Simulation summary

Q: What does optB86b-vdW give for a bilayer of α-In2Se3-type Ga2Te3 (fourfold side down) on α-In2Se3-type Ga2Te3 (fourfold side up) midway between AcBbA BaAcB and AcBbA CbBaC stacking (registry given bottom first, anions in caps) (remark: not checked against measurements; rough, as the gap is nearly or fully closed; a layer's own planes slip at some shifts, so it may keep its form only by symmetry; sensitive to the choice of valence shells)?
A: The energy relative to AcBbA BaAcB stacking is 17.77 meV per unit cell and the interlayer spacing between the facing atomic planes is 3.545 Å.